Simulation summary

interstitial H near the interface of SiO2 on 4H-SiC(1-100), 1.8 Å into the 4H-SiC from interface 2, bonded to 1 Si at charge +1, bonded to 1 Si at charge -1
functional: HISS
remark: one site in one model; includes a wider rearrangement of the stack; involves a charge that breaks a bond of the interface's own; the defect moves or rebonds away from this site; the same calculation in HSE06 missed its lab check
spacing of the (q/q−1) and (q+1/q) charge transition levels, U_eff = ε(q/q−1) − ε(q+1/q), at q = 0: 1.38 eV